Calculated properties

- ZrPd5Sb (P4/mmm): r2SCAN states at the Fermi level per eV per atom of its element (Zr 4d) 0.30, states at the Fermi level per eV per atom of its element (Pd 4d) 0.16, states at the Fermi level per eV per atom of its element (Sb 5s) 0.10, states at the Fermi level per eV per atom of its element (Sb 5p) 0.40
- HgVCl3 (P-1): r2SCAN+U+rVV10 sizes of spin moments (with spin-orbit coupling, V) 1.93 μB, net spin moment (with spin-orbit coupling) 2.20 μB per formula unit